{"formula": "LaZrPd4Al2", "sg": "No. 187", "xc": "r²SCAN", "field gradient Vzz (La) [×10²¹ V/m²]": -14.0, "field gradient's asymmetry (La)": 0.00, "quadrupole coupling size (La) [MHz]": 69.7, "highest NQR line (La) [MHz]": 14.9, "field gradient Vzz (Zr) [×10²¹ V/m²]": -6.08, "field gradient's asymmetry (Zr)": 0.00}
{"formula": "Mg2HfRh4Sn", "sg": "No. 123", "xc": "r²SCAN", "field gradient Vzz (Hf) [×10²¹ V/m²]": 2.54, "field gradient's asymmetry (Hf)": 0.00, "quadrupole coupling size (Hf) [MHz]": 207, "highest NQR line (Hf) [MHz]": 44.3, "field gradient Vzz (Rh) [×10²¹ V/m²]": -3.36, "field gradient's asymmetry (Rh)": 0.91}
{"formula": "TlSc(SeO4)2", "sg": "No. 12", "xc": "r²SCAN", "field gradient Vzz (Tl) [×10²¹ V/m²]": -5.92, "field gradient's asymmetry (Tl)": 0.20, "field gradient Vzz (Sc) [×10²¹ V/m²]": -1.14, "field gradient's asymmetry (Sc)": 0.88, "quadrupole coupling size (Sc) [MHz]": 6.04, "highest NQR line (Sc) [MHz]": 1.19}
{"formula": "tin thiohypodiphosphate (Sn2P2S6)", "sg": "No. 12", "xc": "r2SCAN+rVV10", "field gradient Vzz (Sn) [×10²¹ V/m²]": 6.44, "field gradient's asymmetry (Sn)": 0.81, "field gradient Vzz (P) [×10²¹ V/m²]": 2.12, "field gradient's asymmetry (P)": 0.18}